First-principles data

Compound  Case  Method  Mean bond length from Cu to the ligand's alcohol OH [angstrom]  d_avg(Cu–OH₂) [angstrom]  Number of hydrogen bonds donated to outer-sphere water molecules  Number of HOH···solute hydrogen bonds from the outer waters
Cu(C2H6O2)(H2O)2⁺ (aq)  T-shaped, singlet, ligand bound by 1 alcohol OH, protonated at alcohol O and coordinated alcohol O; ligand, in any protonation state: ethylene glycol  B3LYP-D4/C-PCM with 12 explicit outer waters  2.328  1.954  5  2